Compound; Symmetry; System; Theory; Cell volume per atom [Å3/atom]
PF3; #40; at 4 GPa; HSE06+D3; 13.9